| compound | symmetry | case | observed | functional | result |
|---|---|---|---|---|---|
| Na4NpO5 | I4/m, No. 87 | - | - | DFT-PBE | volumetric mass density 4.99 g/cm³; energy above the lowest-energy combination of other phases -45 meV atom⁻¹; cohesive energy of the solid 4.72 eV per atom |
| ordered PtSe0.25S0.75 | P-4m2, No. 115 | - | - | r2SCAN+D4 | volumetric mass density 10.34 g/cm³; energy above the lowest-energy combination of other phases 17 meV atom⁻¹ |
| Ag2AuCl4 | P-1 | - | - | r2SCAN+rVV10 | volumetric mass density 5.61 g/cm³; cohesive energy of the solid 2.71 eV per atom |
| OsP4 | C2/m, No. 12 | ISPIN = 1 | OsP4 (r (CdP4 type), P21/c): density 6.78 g/cm³ (298 K, X-ray density) | DFT-r2SCAN | volumetric mass density 6.47 g/cm³; cohesive energy of the solid 4.77 eV per atom; N(E_F) 0.02 per eV per atom |